{"formula": "monoclinic hafnium dioxide", "case": "B interstitial (B_i), net magnetization 1 μB (q = 0), 0 μB (q = -1)", "xc": "r2SCAN", "remark": "one charge is never the lowest (negative U); such values missed their lab check", "lattice relaxation energy in charge state 0, starting from the relaxed structure of charge state -1 [eV]": 1.41, "lattice relaxation energy in charge state -1, starting from the relaxed structure of charge state 0 [eV]": 1.07}
{"formula": "beta-trisilicon tetranitride", "sg": "P6_3/m", "case": "As incorporated on the N sublattice (As_N), N site in a shell of 3 Si, mean radius 1.74 Å, charge states -1 and -2 with net moments of 1 μB and 0 μB respectively, the -1 state being metastable", "xc": "r2SCAN", "remark": "one charge is never the lowest (negative U); such values missed their lab check", "lattice relaxation energy in charge state -1, starting from the relaxed structure of charge state -2 [eV]": 0.79, "HR factor, q = -1, starting at the q = -2 geometry": 18, "energy of the effective phonon mode at charge -1, 1D configuration coordinate for the -1/-2 transition [meV]": 36, "lattice relaxation energy in charge state -2, starting from the relaxed structure of charge state -1 [eV]": 0.95, "HR factor, q = -2, starting at the q = -1 geometry": 20, "energy of the effective phonon mode at charge -2, 1D configuration coordinate for the -1/-2 transition [meV]": 40}